Computed values

crystal, symmetry, case, functional, result
FeNaO3, #148, -, hybrid DFT (HSE06), calculated minimum direct band gap 2.82 eV
LaHfO6As, #60, -, r2SCAN+rVV10, calculated minimum direct band gap 4.73 eV
RuGaSrO5, #15, -, hybrid DFT (HSE06), calculated minimum direct band gap 2.46 eV
TaSrSO7, #1, -, DFT (r2SCAN), calculated minimum direct band gap 3.51 eV
SnGeO4, I41/a, -, r2SCAN+rVV10, calculated minimum direct band gap 1.96 eV
CrY3N5, #62, without spin polarization, DFT (r2SCAN), calculated minimum direct band gap 0.79 eV
Rb6MgGe8, Fmm2, -, hybrid DFT (HSE06), calculated minimum direct band gap 1.63 eV; calculated band gap in the presence of spin-orbit coupling 1.63 eV; crystal density 3.55 g/cm³; formation energy with respect to competing phases -16 meV atom⁻¹
ZrMgYN3, #63, -, hybrid DFT (HSE06), calculated minimum direct band gap 1.75 eV; calculated band gap in the presence of spin-orbit coupling 1.75 eV
Sb2TeS2, #160, -, hybrid DFT (HSE06), calculated minimum direct band gap 1.05 eV; calculated band gap in the presence of spin-orbit coupling 0.71 eV
TaFeO4, #12, -, r2SCAN+U+rVV10, calculated minimum direct band gap 2.93 eV
InGeO, #12, -, DFT (r2SCAN), calculated minimum direct band gap 1.38 eV
LuMoO3, P-1, no spin, DFT (r2SCAN), calculated minimum direct band gap 1.46 eV
C5H4, #1, -, hybrid DFT (HSE06), calculated minimum direct band gap 0.99 eV
HfCu2O4, #2, -, DFT (r2SCAN), calculated minimum direct band gap 0.93 eV
CdNaAs, #129, -, hybrid DFT (HSE06), calculated minimum direct band gap 0.44 eV
Cu3Te4Cl4, #64, -, hybrid DFT (HSE06), calculated minimum direct band gap 1.26 eV; calculated band gap in the presence of spin-orbit coupling 1.26 eV
Ti2O7S, #72, -, r2SCAN+rVV10, calculated minimum direct band gap 2.18 eV
CsScGeS4, I222, -, hybrid DFT (HSE06), calculated minimum direct band gap 3.71 eV
Mg2IrO4, C2221, -, DFT (r2SCAN), calculated minimum direct band gap 0.28 eV
In2CuSi2N5, #4, -, DFT (r2SCAN), calculated minimum direct band gap 0.73 eV
Mn2CoS3, #115, -, r2SCAN+rVV10, calculated minimum direct band gap 1.06 eV
CaSr2Si2O7, #113, -, hybrid DFT (HSE06), calculated minimum direct band gap 6.15 eV
Fe3AsO6, #8, -, r2SCAN+U, calculated minimum direct band gap 1.76 eV
MoTiO4F2, #6, -, hybrid DFT (HSE06), calculated minimum direct band gap 4.10 eV